Calculated properties

With hybrid DFT (HSE06), we obtain for Cd_Hf in HfZrO4 (HZO) (Cmmm) a shortest Cd–O separation, defect charge +2 of 2.11 Å, an off-centre displacement of the Cd atom at charge +2 of 0.25 Å, a shortest Cd–O separation, defect charge +1 of 2.09 Å, an off-centre displacement of the Cd atom at charge +1 of 0.45 Å, a shortest Cd–O separation, defect charge -2 of 2.20 Å and an off-centre displacement of the Cd atom at charge -2 of 0.01 Å.